Calculated properties

Within HSE, Va_B–La_B in cubic boron arsenide (in the lowest-energy configuration along its migration path) (remark: not checked against measurements) is found to have a ΔV_rel (q = -3, E_F = E_V) of 28.4 Å3 and a relaxation volume of the defect with charge -3, electron chemical potential at the CBM of 31.6 Å3.
Within r²SCAN, N_As–Mg_Ga in zinc blende gallium arsenide (most stable geometry for each charge state) is found to have a ΔV_rel (q = -1, E_F = E_V) of -23.7 Å3, a relaxation volume of the defect with charge -1, electron chemical potential at the CBM of -41.4 Å3, a rate of change of the formation energy with equibiaxial tensile strain in (001), charge -1, Fermi level at the top of the valence band of 123 meV/%, a dE_f/dε for uniaxial stress ∥ [110] (ε > 0 in tension, q = -1, E_F = E_VBM, min. over orientations) of 51 meV/% and an upper limit over orientations of the formation energy vs. tensile strain slope, uniaxial stress along [110], charge -1, Fermi energy at the valence band edge of 70 meV/%.
Within HSE, B on Si's site next to S on C's site in 4H-SiC (P63mc) (in its lowest form at each charge) (remark: not checked against measurements) is found to have a relaxation volume ΔV_rel of the 0 charge state of 3.0 Å3, a strain derivative of the formation energy in charge state 0 under tensile biaxial strain in the (001) plane of -56 meV/%, a dE_f/dε for uniaxial stress ∥ [100] (ε > 0 in tension, q = 0, min. over orientations) of -26 meV/% and a strain sensitivity of the defect formation energy under [100] uniaxial tensile stress, signed maximum over orientations (q = 0) of -14 meV/%.
Within r²SCAN, Li_i–As_N in wurtzite gallium nitride (most stable geometry for each charge state) (remark: not checked against measurements) is found to have a ΔV_rel (q = +1, E_F = E_V) of 22.3 Å3, a relaxation volume of the defect with charge +1, electron chemical potential at the CBM of 28.0 Å3, a rate of change of the formation energy with equibiaxial tensile strain in (001), charge +1, Fermi level at the top of the valence band of -437 meV/%, a dE_f/dε for uniaxial stress ∥ [100] (ε > 0 in tension, q = +1, E_F = E_VBM, min. over orientations) of -150 meV/% and an upper limit over orientations of the formation energy vs. tensile strain slope, uniaxial stress along [100], charge +1, Fermi energy at the valence band edge of -143 meV/%.
La on Hf's site next to N on O's site in HfO2 (Pca21) (in its lowest form at each charge) was studied in r²SCAN (remark: not checked against measurements), where its ΔV_rel (q = +2, E_F = E_V) equals 15.9 Å3, its relaxation volume of the defect with charge +2, electron chemical potential at the CBM equals 19.4 Å3, its rate of change of the formation energy with equibiaxial tensile strain in (001), charge +2, Fermi level at the top of the valence band equals -213 meV/% and its strain sensitivity of the charged-state formation energy at the VBM, q = +2, uniaxial tensile stress along [100], signed per unit tensile strain equals -120 meV/%.
Ga_Sn–Al_Sn in rutile tin dioxide (P42/mnm, no. 136) (most stable geometry for each charge state) was studied in HSE (remark: not checked against measurements), where its ΔV_rel (q = -1, E_F = E_V) equals -10.7 Å3 and its relaxation volume of the defect with charge -1, electron chemical potential at the CBM equals -19.5 Å3.
Within HSE, Y_Hf–B_Si in zircon-type hafnium silicate (most stable geometry for each charge state) (remark: not checked against measurements) is found to have a ΔV_rel (q = -1, E_F = E_V) of 2.8 Å3 and a relaxation volume of the defect with charge -1, electron chemical potential at the CBM of -1.2 Å3.
Va_Zn in cubic zinc telluride (most stable geometry for each charge state) was studied in r²SCAN (remark: the spin is unsure; not checked against measurements), where its relaxation volume ΔV_rel of the 0 charge state equals -0.9 Å3, its (dE_f/dε_∥)_min over orientations, (001) biaxial strain, tension positive, q = 0 equals -30 meV/%, its max. slope of formation energy vs. (001) biaxial tensile strain across orientational variants of the defect, charge 0 equals 68 meV/%, its dE_f/dε for uniaxial stress ∥ [110] (ε > 0 in tension, q = 0, min. over orientations) equals -15 meV/% and its strain sensitivity of the defect formation energy under [110] uniaxial tensile stress, signed maximum over orientations (q = 0) equals 65 meV/%.
Within r²SCAN, Va_La–C_i in lanthanum disilicide (I41/amd, no. 141) is found to have a ΔV_rel, 216-site supercell of 9.8 Å3, a shortest defect–Si distance of 1.76 angstrom, a distance from the C defect atom to the center of the vacant site of 3.41 angstrom and a Bader charge of the C defect atom of -2.49 e.
W_In–N_O in cubic indium oxide (most stable geometry for each charge state) was studied in r²SCAN (remark: not checked against measurements), where its ΔV_rel (q = +2, E_F = E_V) equals -1.3 Å3, its relaxation volume of the defect with charge +2, electron chemical potential at the CBM equals 9.5 Å3, its lower bound over defect orientations of the formation energy change per unit tensile biaxial strain in the (001) plane, charge +2, Fermi level at VBM equals 0 meV/%, its largest (most positive) strain derivative of the formation energy among defect orientations, (001) biaxial tension, charge state +2, Fermi level at the valence band maximum equals 21 meV/%, its dE_f/dε for uniaxial stress ∥ [110] (ε > 0 in tension, q = +2, E_F = E_VBM, min. over orientations) equals -19 meV/% and its upper limit over orientations of the formation energy vs. tensile strain slope, uniaxial stress along [110], charge +2, Fermi energy at the valence band edge equals 18 meV/%.
Zr_Si–B_Si in α-quartz silica (most stable geometry for each charge state) was studied in r²SCAN (remark: not checked against measurements), where its relaxation volume ΔV_rel of the 0 charge state equals 6.8 Å3.
Be on In's site next to a vacancy of P in zinc-blende InP (F-43m) (in its lowest form at each charge) was studied in HSE, where its relaxation volume ΔV_rel of the 0 charge state equals -28.5 Å3, its (dE_f/dε_∥)_min over orientations, (001) biaxial strain, tension positive, q = 0 equals 93 meV/%, its max. slope of formation energy vs. (001) biaxial tensile strain across orientational variants of the defect, charge 0 equals 156 meV/%, its dE_f/dε for uniaxial stress ∥ [110] (ε > 0 in tension, q = 0, min. over orientations) equals 17 meV/% and its strain sensitivity of the defect formation energy under [110] uniaxial tensile stress, signed maximum over orientations (q = 0) equals 138 meV/%.
Within DD-r2SCAN, Zn_Si–Al_Si in diamond cubic silicon (Fd-3m, no. 227) (most stable geometry for each charge state) is found to have a relaxation volume ΔV_rel of the 0 charge state of 8.1 Å3, a (dE_f/dε_∥)_min over orientations, (001) biaxial strain, tension positive, q = 0 of -92 meV/%, a max. slope of formation energy vs. (001) biaxial tensile strain across orientational variants of the defect, charge 0 of -49 meV/%, a dE_f/dε for uniaxial stress ∥ [110] (ε > 0 in tension, q = 0, min. over orientations) of -109 meV/% and a strain sensitivity of the defect formation energy under [110] uniaxial tensile stress, signed maximum over orientations (q = 0) of 23 meV/%.
Within HSE, C_N–C_N in boron nitride (F-43m, no. 216) (most stable geometry for each charge state) (remark: not checked against measurements) is found to have a ΔV_rel (q = +1, E_F = E_V) of 4.5 Å3, a relaxation volume of the defect with charge +1, electron chemical potential at the CBM of 5.1 Å3, a lower bound over defect orientations of the formation energy change per unit tensile biaxial strain in the (001) plane, charge +1, Fermi level at VBM of -221 meV/%, a largest (most positive) strain derivative of the formation energy among defect orientations, (001) biaxial tension, charge state +1, Fermi level at the valence band maximum of -94 meV/%, a dE_f/dε for uniaxial stress ∥ [110] (ε > 0 in tension, q = +1, E_F = E_VBM, min. over orientations) of -129 meV/% and an upper limit over orientations of the formation energy vs. tensile strain slope, uniaxial stress along [110], charge +1, Fermi energy at the valence band edge of 34 meV/%.
Within DD-r2SCAN, Zn_Al–Ge_Al in corundum (alumina) (most stable geometry for each charge state) (remark: the pair may not be bound; not checked against measurements) is found to have a ΔV_rel (q = -2, E_F = E_V) of 18.1 Å3, a relaxation volume of the defect with charge -2, electron chemical potential at the CBM of 2.0 Å3, a rate of change of the formation energy with equibiaxial tensile strain in (001), charge -2, Fermi level at the top of the valence band of -781 meV/%, a dE_f/dε for uniaxial stress ∥ [100] (ε > 0 in tension, q = -2, E_F = E_VBM, min. over orientations) of -314 meV/% and an upper limit over orientations of the formation energy vs. tensile strain slope, uniaxial stress along [100], charge -2, Fermi energy at the valence band edge of -254 meV/%.
Ga on Co's site in Co (Fm-3m) was studied in RPBE (remark: this method missed its lab check), where its trace of the relaxation volume tensor equals 2.6 Å3, its slope of the defect formation energy versus biaxial strain in the (111) plane (tensile positive) equals -44 meV/% and its dE_f/dε (uniaxial stress ∥ [100], tensile ε > 0) equals -8 meV/%.
Hf_Al–Ge_Al in wurtzite aluminum nitride (most stable geometry for each charge state) was studied in DD-r2SCAN (remark: not checked against measurements), where its relaxation volume ΔV_rel of the 0 charge state equals 14.4 Å3, its strain derivative of the formation energy in charge state 0 under tensile biaxial strain in the (001) plane equals -248 meV/%, its dE_f/dε for uniaxial stress ∥ [100] (ε > 0 in tension, q = 0, min. over orientations) equals -102 meV/% and its strain sensitivity of the defect formation energy under [100] uniaxial tensile stress, signed maximum over orientations (q = 0) equals -81 meV/%.
Within DD-r2SCAN, H_i–Ag_Zn in zinc blende ZnS (F-43m, no. 216) (most stable geometry for each charge state) (remark: not checked against measurements) is found to have a relaxation volume ΔV_rel of the 0 charge state of 15.6 Å3, a strain derivative of the formation energy in charge state 0 under tensile biaxial strain in the (001) plane of -62 meV/%, a dE_f/dε for uniaxial stress ∥ [110] (ε > 0 in tension, q = 0, min. over orientations) of -36 meV/% and a strain sensitivity of the defect formation energy under [110] uniaxial tensile stress, signed maximum over orientations (q = 0) of -28 meV/%.
Sc_Hf–N_O in HZO (Pc, no. 7) (ordered alloy, lowest-energy configuration for each charge state) was studied in HSE (remark: not checked against measurements), where its ΔV_rel (q = +2, E_F = E_V) equals 3.9 Å3, its relaxation volume of the defect with charge +2, electron chemical potential at the CBM equals 7.4 Å3, its rate of change of the formation energy with equibiaxial tensile strain in (001), charge +2, Fermi level at the top of the valence band equals -79 meV/% and its strain sensitivity of the charged-state formation energy at the VBM, q = +2, uniaxial tensile stress along [100], signed per unit tensile strain equals -6 meV/%.
He_i migration in ruthenium dioxide (P42/mnm, no. 136) (rate-limiting transition state for 3D diffusion, He with 4 O and 3 Ru neighbors) was studied in r²SCAN (remark: run without spin, though r2SCAN would give the crystal moments; rough, from a coarse k-mesh), where its trace of the relaxation volume tensor equals 5.0 Å3.
Within DD-r2SCAN, Nb_Zr–La_Zr in baddeleyite (zirconia) (most stable geometry for each charge state) (remark: the pair may not be bound; not checked against measurements) is found to have a ΔV_rel (q = -2, E_F = E_V) of 16.6 Å3 and a relaxation volume of the defect with charge -2, electron chemical potential at the CBM of 16.0 Å3.
Within HSE, Sn_C–Be_C in carbon (Fd-3m, no. 227) (most stable geometry for each charge state) is found to have a ΔV_rel (q = -1, E_F = E_V) of 17.8 Å3, a relaxation volume of the defect with charge -1, electron chemical potential at the CBM of 16.9 Å3, a rate of change of the formation energy with equibiaxial tensile strain in (001), charge -1, Fermi level at the top of the valence band of -920 meV/%, a dE_f/dε for uniaxial stress ∥ [110] (ε > 0 in tension, q = -1, E_F = E_VBM, min. over orientations) of -524 meV/% and an upper limit over orientations of the formation energy vs. tensile strain slope, uniaxial stress along [110], charge -1, Fermi energy at the valence band edge of -387 meV/%.
Pt_i in tetragonal germanium dioxide (in the lowest-energy configuration along its migration path) was studied in GGA-PBEsol (remark: not checked against measurements), where its ΔV_rel (q = +2, E_F = E_V) equals 24.2 Å3 and its relaxation volume of the defect with charge +2, electron chemical potential at the CBM equals 40.7 Å3.
Pd_i in rock salt magnesium oxide (in the lowest-energy configuration along its migration path) was studied in GGA-PBEsol (remark: not checked against measurements), where its relaxation volume ΔV_rel of the 0 charge state equals 32.7 Å3.